HSE06 predicts that AlPt2Ti in Fm-3m, no. 225 has a lowest q = 0 optical phonon frequency ν_opt (minus sign if imaginary) of -68.20 cm-1. r2SCAN gives MnV15 in Cmmm, no. 65 a ρ of 6.507 g/cm3, a mean nearest-neighbour (NN) spacing of 2.539 angstrom, a unit-cell edge length a of 5.932 angstrom, a b of 8.396 angstrom, a lattice constant c of 8.394 angstrom and a mean bond length between the Mn site and its 8 nearest neighbours of 2.531 angstrom. WC gives Cu3LaO4 in Pm-3n, no. 223 a density of states N(E) averaged over approximately EF ± 0.4 eV of 0.406 states/eV per atom. HSE06 predicts that FeSr2AsO6 in I4/m, no. 87 (spins antiparallel between neighbouring (110) planes) has a total magnetic moment per atom of 0.00 Bohr magnetons per atom.